The (F_O + N_O) complex in rutile tin dioxide (in the q = 0 charge state) was studied in DFT-r2SCAN, where its mean Bader charge on 2 Sn atoms at 1.7 Å from the defect centre equals 2.48 e, its mean Bader charge on 4 O atoms at 2.6 Å from the defect centre equals -1.29 e, its Bader atomic charge at a single Sn site (distance to defect centre: 3.4 Å) equals 2.51 e, its Bader atomic charge at a single Sn site (distance to defect centre: 3.5 Å) equals 2.59 e, its mean Bader charge on 4 O atoms at 3.9 Å from the defect centre equals -1.28 e and its mean Bader charge on 3 O atoms at 4.0 Å from the defect centre equals -1.29 e.